r²SCAN run on NbV3Ga2C2 [P3m1] finished: gallium 4p occupation number per atom = 2.2, gallium 4p band centre (filled states only, Fermi level at zero) = -3.32 eV, carbon 2p occupation number per atom = 3.2, carbon 2p band centre (filled states only, Fermi level at zero) = -4.65 eV
r²SCAN run on Sc2AuGa [Fm-3m] finished: ħω_p (intraband, unscreened) = 4.39 eV, energy of the lowest-lying plasmon = 13.22 eV, solar-weighted absorptance of an optically thick sample = 49 %, fraction of daylight transmitted by a 10-nm-thick film = 33 %, absorptive part ε2 of the interband dielectric function averaged from 800 to 2500 nm = 17